First-principles data

Na(H3PO4)(H2PO4) in P2_1/c, (100) surface plane, outermost layer H, subsurface H and O and, on the other side, outermost layer Na, subsurface O by r²SCAN → surface energy averaged over both terminations 0.27 J/m2, filled surface-state level above E_v 0.48 eV, mean direction-averaged surface stress (tensile positive) 0.1 N/m